DFT results

orthorhombic Mn1 Si6 V2 in C222, #21
functional: r2SCAN
net magnetization: 0.11 μB/atom

Mg2Ac4Ni2O11N in Pm, far pair
functional: r2SCAN
net magnetic moment of the simulation cell (spin only): 2 Bohr magnetons
highest spin magnetic moment among all atomic sites: 0.630 Bohr magnetons

Ta2NbP3 in R32, (10-10) surface, 8.2 Å film
functional: r²SCAN+SOC
WF: 4.16 eV

orthorhombic B2 Mo5 P1 in Fmmm, #69, arsenic-for-phosphorus substitution (As_{P}), 1 in every 4 substituted
functional: r2SCAN
unit cell dimension a: 8.466 angstrom
lattice constant b: 8.473 angstrom
length of lattice vector c: 11.13 angstrom
mean dopant-site bond length (CN = 10): 2.632 angstrom
atomic volume change ΔΩ/Ω_0: 0.935 %

Ru4IrCo9 in P3m1, Mn substituting for Co (site 2 of 9), 2.78% Mn
functional: PBEsol
remark: doubtful
net magnetic moment of the simulation cell (spin only): 49.43 Bohr magnetons

TiTe in P-6m2
functional: LDA
density of electronic states g(E) within roughly 0.4 eV on either side of the Fermi level: 0.612 states/eV per atom

tetragonal Ge2 Se8 Si1 Sn1 in P4̄, #81
functional: DD-r²SCANH
calculated largest E_g near the Fermi energy: 3.077 eV
calculated HOMO-LUMO gap: 3.077 eV

rhombohedral Ga2 La1 Lu1 O6 in R32, #155
functional: PBEsol
remark: doubtful: the cell and its end members may not have kept one structure
energy relative to the composition-weighted average of LaGaO₃ and LuGaO₃ in their R3̄c forms: 15.80 meV atom⁻¹

tetragonal In2 S1 Sn1 in I4̄2d, #122, (110) facet, thickness t = 6.6 Å
functional: PBEsol
EA: 4.24 eV

hexagonal Au1 Ba3 Cu2 Mg3 in P6̄, #174
functional: PET-OMAD-S (machine-learned potential)
B_0: 29 GPa

monoclinic Cl4 Hf1 I2 Tl2 in C2/m, #12
functional: r2SCAN
Debye temperature derived from elastic moduli: 99.41 K

orthorhombic Co1 Si1 V1 in Pnma, #62, (001) facet, thickness t = 13.5 Å
functional: PBEsol
density of electronic states g(E) within roughly 0.2 eV on either side of the Fermi level: 1.005 states/eV per atom

monoclinic La4 N2 O3 in C2/m, #12, (010) facet, thickness t = 7.3 Å
functional: r²SCAN+rVV10
E_vac − E_VBM: 3.11 eV

tetragonal Cu2 Si2 Sr1 in I4/mmm, #139, (100) facet, thickness t = 6.2 Å
functional: PBEsol
remark: doubtful
density of electronic states g(E) within roughly 0.2 eV on either side of the Fermi level: 0.478 states/eV per atom

Ba2ZnBi2 in Cmc21
functional: PBEsol
formation energy per atom: -0.73 eV/atom

tetragonal Co3 Ni2 Si10 in I4/mmm, #139
functional: SOGGA
formation energy per atom: -0.63 eV/atom

tetragonal B2 C1 Rh2 Th1 in I4/mmm, #139, (100) facet, thickness t = 3.8 Å
functional: MACE-MPA-0 (machine-learned potential)
surface formation energy: 1.86 J/m^2

Hf4Co7Ge6 in Im-3m, Pb substituting for Ge, 1 in 12
functional: AM05
density of electronic states g(E) within roughly 0.4 eV on either side of the Fermi level: 0.545 states/eV per atom

Sc2PdSi2, (100) film, about 13 Å thick (on the ordered crystal's own axes), with Zr for the outermost Sc
functional: PBEsol
calculated band gap E_g: 0.00 eV

tetragonal spinel CuCr₂O₄, gallium-for-copper substitution (Ga_{Cu}), 1 in every 4 substituted
functional: r2SCAN
density of electronic states g(E) within roughly 0.4 eV on either side of the Fermi level: 0.339 states/eV per atom
spin polarisation of the electronic states near the Fermi level: 98.85 %
net magnetic moment of the simulation cell (spin only): 22 Bohr magnetons
highest spin magnetic moment among all atomic sites: 2.545 Bohr magnetons

orthorhombic Cu2 Pd6 Sb7 Sn1 Sr4 in Imm2, #44, dopants far apart
functional: PBEsol
density of electronic states g(E) within roughly 0.4 eV on either side of the Fermi level: 0.404 states/eV per atom

trigonal Hf3 S1 Se3 Te2 in P3m1, #156, neutral tellurium vacancy defect (Vac_{Te}) (site 1 of 2), 36-site supercell
functional: HSE06+D3(BJ)
density of electronic states g(E) within roughly 0.4 eV on either side of the Fermi level: 0.180 states/eV per atom

half-Heusler TaCoSn, phosphorus-for-tin substitution (P_{Sn}), 1 in every 8 substituted
functional: optPBE-vdW
remark: doubtful
net magnetic moment of the simulation cell (spin only): 0.368 Bohr magnetons
highest spin magnetic moment among all atomic sites: 0.035 Bohr magnetons

orthorhombic Hg1 Se2 Zn1 in Pna2₁, #33
functional: r²SCAN+D4
formation energy per atom: -0.53 eV/atom